DFT results

* α-cristobalite SiO$_{2}$(101) surface with 4.9 single silanol groups per nm², band of the O-H stretch of weakly hydrogen-bonded OH bonded to Si (the lower in wavenumber of 2 such; one mode per cell) at the reacting site before the step O-H* + Ru(EtCp)(dmpd) → O-Ru(EtCp)* + Hdmpd (dmpd = 2,4-dimethylpentadienyl), slab model with a cell area of 1.6 nm²: rev-vdW-DF2 mean length of the stretching bonds 0.981 Å